First-principles data

At the DFT-r2SCAN level, V5Si in Cmmm, orthorhombic (at a pressure of 4.5 GPa) shows a lowest optical phonon at the zone centre (negative if imaginary) of 148.7 cm⁻¹.
According to PET-OMat-S (machine-learned potential), Ti4PtCu in P4/mmm, tetragonal has a lowest optical phonon at the zone centre (negative if imaginary) of 93.84 cm⁻¹.
At the DFT-r2SCAN level, SnS2 in Fd-3m, cubic shows a lowest optical phonon at the zone centre (negative if imaginary) of 63.67 cm⁻¹.
At the DFT-PBEsol level, CoMn2Ni in P4/mmm, tetragonal (remark: not the ground state) shows a lowest optical phonon at the zone centre (negative if imaginary) of 195.2 cm⁻¹.